Simulation summary

Calculations on CaLaLuHfO6 in Pc with r2SCAN yield a calculated band-gap energy of 4.78 eV.
With r2SCAN, we obtain for Hf2TiAl in I4/mmm a formation energy from the elements of -0.22 eV atom⁻¹.
Calculations on LiNdSi in P4/nmm with vdW-DF-cx yield a crystal density of 4.73 g/cm^3, a formation energy ΔEcp relative to the most competing phases of 27 meV/atom and a density of states at the Fermi energy of 0.34 per eV per atom.
Calculations on Mg2Zr5O12 (111) in P1 with r2SCAN yield a surface energy of 1.13 J m-2.
With r2SCAN+U, we obtain for MnHfTi4O12 in Cmmm a highest magnetic moment on any atom of 2.62 Bohr magnetons, a saturation magnetization of 0.00 T and a ferromagnetic stabilization energy relative to the lowest competing magnetic order of -4 meV per magnetic atom.
With r2SCAN, we obtain for K2BiNbO6 in Fm-3m a B0 of 156 GPa.
With r2SCAN+rVV10, we obtain for interstitial Cu in Li8PbHg4Sn3Te16 in P-4 (remark: with one Li atom pushed out of its site) a ΔV on adding one Cu atom of -7.2 Å³.
With r2SCAN, we obtain for SnO2 (310) in Pbca a surface energy of 1.40 J m-2.
With r2SCAN+rVV10, we obtain for Sb2P3N7 in P-421m a formation energy from the elements of -0.21 eV atom⁻¹.
With r2SCAN+rVV10, we obtain for Ag2MgSnSe4 in I-42m a crystal density of 5.19 g/cm^3, a formation energy ΔEcp relative to the most competing phases of 32 meV/atom and a cohesive energy (E_coh) of 3.35 eV atom⁻¹.
With r2SCAN, we obtain for TiTaW2C4 in P-3m1 a volume per atom of 10.4 Å³/atom.
Calculations on Mg24CrV5O30 in C2/m with r2SCAN+U yield a crystal density of 3.99 g/cm^3 and a formation energy ΔEcp relative to the most competing phases of 31 meV/atom.
Calculations on Li2TiN2 in I41/acd with r2SCAN yield a net magnetization of 0.00 μB/atom.
Calculations on Ca3In2Te4 (0001) in P-3m1 with r2SCAN yield a surface energy of 0.20 J m-2.
In experiments on SiO2 (amorphous), the mean surface energy is 0.259 J/m² (296 K, surface enthalpy, dried precipitated silica gel, heat of solution calorimetry). With r2SCAN, we obtain for a (310) slab of stishovite (SiO2) in P42/mnm a surface energy of 1.66 J m-2.
With r2SCAN, we obtain for Zn2(NH2)F3 (100) in P21 a surface energy of 0.52 J m-2.
Calculations on Ba4Al5SiAsO12 (101) in I-4 with r2SCAN (remark: may be polar) yield a surface energy of 1.12 J m-2.
Calculations on CsBaTa3Ru8In2Sn5 in Pmm2 with r2SCAN+rVV10 (remark: the magnetic order is undecided) yield a net magnetization of 0.01 μB/atom.
Calculations on Th7CoCu3Si9 in P-6 with r2SCAN yield a net magnetization of 0.00 μB/atom.
Calculations on a (100) slab of UO2(SeO3) in P21/m with r2SCAN+D4 yield a valence band maximum below the vacuum level of 7.33 eV.
Calculations on Cs2Cd6S7 in P-421m with r2SCAN+rVV10 yield a calculated direct gap Eg^dir of 1.74 eV.
Calculations on LiSr2Mg2AlN4 in P1 with r2SCAN yield a net magnetization of 0.00 μB/atom.
With r2SCAN+rVV10, we obtain for the (10-2) surface of MoCd7As15Se in P1 (remark: perhaps lowered by a distortion) a surface energy of 0.55 J m-2.
Calculations on Ca3SnSe4 in Pm-3m with HSE06 yield a calculated band-gap energy of 0.32 eV.